LC-ωPBE-D3(BJ)/SMD//B3LYP-D4 predicts that the reaction in which H2O2 oxidizes the Si-Si bond of the silicon model cluster Si(SiH3)(OH)2-SiH3 in water (6 further explicit waters, etchant at 1 mol/L, multistep oxidation) (remark: this method missed its lab check; in ωB97M-V/SMD it lies below a neighboring minimum, so is no barrier from that side) has a Gibbs free energy difference ΔG at 25 °C of transition state 1 (Si-O formation accompanied by H transfer) with respect to the sum of the isolated reactants of 67.9 kJ mol⁻¹. LAK on r2SCAN geometries gives an O atom (bonded to 3 Ga; 3.46 Å from the defect) at an O vacancy (charge +2; the missing O was bonded to 2 Ga and 1 Zn; nearest metals Ga at 1.6 Å, Ga at 2.4 Å, Zn at 2.7 Å, Ga at 3.0 Å and Ga at 3.5 Å) in amorphous In-Ga-Zn-O (In:Ga:Zn = 1:4:1) (remark: such values missed their lab check; a learned potential made the glass; includes a lasting rearrangement of the glass) a ¹⁷O QCC (C_Q) of 5.65 MHz.